Simulation summary

At the r2SCAN+U level, a (01-12)-oriented surface of Mn3 O6 W1 (space group R-3) shows an ionization energy of 4.67 eV.
According to GW (G0W0@r2SCAN), Ho1 Te2 Tl1 (space group R-3m) (start: r²SCAN) (remark: 4f levels left out) has a calculated band gap of 1.48 eV.